First-principles data

## NbRhZn in P63/mmc
r2SCAN meta-GGA results
EFG tensor eigenvalue V<sub>zz</sub> for Nb: 4.10 ×10²¹ V/m²
EFG asymmetry (Nb): 0.00
magnitude of the Nb quadrupole coupling constant: 31.7 MHz
maximum niobium nuclear quadrupole resonance (NQR) frequency: 5.29 MHz
EFG tensor eigenvalue V<sub>zz</sub> for Rh: 2.41 ×10²¹ V/m²
EFG asymmetry (Rh): 0.00

## Na<sub>3</sub>Tl<sub>3</sub>PuBr<sub>8</sub> in R-3m
r2SCAN+U results
largest sphere-integrated spin magnetic moment: 5.53 Bohr magnetons

## Y<sub>4</sub>GeAsTe<sub>2</sub> in P2/m
r2SCAN+rVV10 results
formation energy: -1.62 eV per atom

## Ba3Mg2In7 in R-3m
r2SCAN meta-GGA results
mean Bader effective charge Q<sub>B</sub> of Ba: 1.12 e
mean Bader effective charge Q<sub>B</sub> of Mg: 1.32 e
mean Bader effective charge Q<sub>B</sub> of In: -0.86 e

## ordered Hf<sub>0.25</sub>Zr<sub>0.75</sub>Mn<sub>2</sub> in R3m
r2SCAN meta-GGA results
EFG tensor eigenvalue V<sub>zz</sub> for Hf: 3.17 ×10²¹ V/m²
EFG asymmetry (Hf): 0.50
magnitude of the Hf quadrupole coupling constant: 259 MHz
maximum hafnium nuclear quadrupole resonance (NQR) frequency: 54.0 MHz

## Ba<sub>2</sub>PtGa<sub>5</sub> in Cmcm
r2SCAN meta-GGA results
mean Bader effective charge Q<sub>B</sub> of Ba: 1.23 e
mean Bader effective charge Q<sub>B</sub> of Pt: -1.27 e
mean Bader effective charge Q<sub>B</sub> of Ga: -0.24 e

## CeEu<sub>2</sub>Si<sub>4</sub> in Immm
r2SCAN meta-GGA results
V/N: 22.7 Å³ per atom

## TaCoRuIn in F-43m
r2SCAN meta-GGA results
ratio of absorption cross-section to particle volume for a small sphere suspended in water at wavelengths of 400 to 700 nm: 6.5 μm²/μm³
ratio of absorption cross-section to particle volume for a small sphere suspended in water at wavelengths of 700 to 1350 nm: 3.4 μm²/μm³

## CsNaSiH<sub>6</sub> in P312
HSE06 hybrid DFT results
calculated band gap E<sub>g</sub>: 2.96 eV

## heteromorphite (Pb<sub>7</sub>Sb<sub>8</sub>S<sub>19</sub>)
r2SCAN+rVV10 results
formation energy: -0.47 eV per atom

## LiNpMo<sub>2</sub>O<sub>8</sub> in C2
HSE06 hybrid DFT results
calculated band gap E<sub>g</sub>: 1.62 eV

## C<sub>13</sub>H<sub>7</sub>Cl<sub>2</sub>FO<sub>2</sub> in P2<sub>1</sub>
r2SCAN+rVV10 results
single-crystal elastic constant C46: 0.3 GPa

## AlHf4N3 in P63/mmc
r2SCAN meta-GGA results
Drude plasma energy ħΩ_p: 3.03 eV
√⟨v_F²⟩: 4.62 ×10⁵ m/s
figure of merit ρ<sub>0λ</sub>: 25.8 ×10⁻¹⁶ Ω m²
lowest Drude plasma frequency: 2.90 eV
Drude plasma energy (maximum over directions): 3.27 eV
resistivity–mean free path product along the best axis: 23.3 ×10⁻¹⁶ Ω m²

## RbTlSiSeS2 in C2/m
r2SCAN+rVV10 results
CBM effective mass: 1.10 mₑ

## LaNpF<sub>6</sub> in Imm2
r2SCAN meta-GGA results
absolute value of the spin moment μ<sub>S</sub> at the Np site (SOC included): 3.39 Bohr magnetons
total spin moment M<sub>spin</sub> with spin–orbit coupling (SOC): 3.89 μB per formula unit

## Ba<sub>4</sub>Y<sub>2</sub>Cu<sub>5</sub>FeO<sub>14</sub> in Cmmm
r2SCAN+U results
number of electrons in occupied 5p states per Ba atom: 5.9
Ba 5p-band center vs. E<sub>F</sub> (occupied states): -10.81 eV
number of electrons in occupied 4d states per Y atom: 1.2
Y 4d-band center vs. E<sub>F</sub> (occupied states): -3.21 eV
number of electrons in occupied 3d states per Cu atom: 9.2
Cu 3d-band center vs. E<sub>F</sub> (occupied states): -3.81 eV

## PtAgAu in C2/m
r2SCAN meta-GGA results
ratio of absorption cross-section to particle volume for a small sphere suspended in water at wavelengths of 400 to 700 nm: 17 μm²/μm³
ratio of absorption cross-section to particle volume for a small sphere suspended in water at wavelengths of 700 to 1350 nm: 5.2 μm²/μm³

## SrMo<sub>6</sub>Se<sub>4</sub>S<sub>4</sub> in P1
r2SCAN meta-GGA results
bulk modulus B<sub>0</sub>: 62 GPa

## Li<sub>2</sub>TiSe<sub>3</sub> in C2/m
r2SCAN meta-GGA results
energy separation between the two highest valence bands: 0.00 eV

## Sr<sub>2</sub>YCu<sub>2</sub>CoO<sub>7</sub> in Ima2
r2SCAN+U results
bulk/shear modulus ratio: 2.04
v<sub>l</sub>: 6.16 km s⁻¹
v<sub>t</sub>: 3.35 km s⁻¹
mean sound velocity v<sub>m</sub>: 3.74 km s⁻¹
characteristic Debye temperature Θ: 476 K
κ<sub>ph</sub>,min: 1.3 W/m-K

## Ba<sub>2</sub>Pt<sub>4</sub>SnGe<sub>3</sub> in P-4m2
r2SCAN meta-GGA results
ratio of absorption cross-section to particle volume for a small sphere suspended in water at wavelengths of 400 to 700 nm: 27 μm²/μm³
ratio of absorption cross-section to particle volume for a small sphere suspended in water at wavelengths of 700 to 1350 nm: 5.7 μm²/μm³

## ScPt3Ga3 in R-3
r2SCAN meta-GGA results
nearest-neighbour Pt–Ga distance: 2.53 angstrom
nearest-neighbour Sc–Pt distance: 2.75 angstrom

## CH<sub>7</sub>N<sub>9</sub> in P2<sub>1</sub>/c
HSE06 hybrid DFT results
calculated band gap E<sub>g</sub>: 6.22 eV

## BaMnV<sub>2</sub>O<sub>8</sub> in C2/m
r2SCAN+U shifted to the HSE06 gap results
n<sub>∞</sub>: 2.09
high-frequency relative permittivity: 4.38
real part of the complex refractive index at 589 nm: 2.18
optical anisotropy Δn in the long-wavelength limit: 0.050
birefringence value (Δn) at λ = 589 nm: 0.046
Abbe's number: 17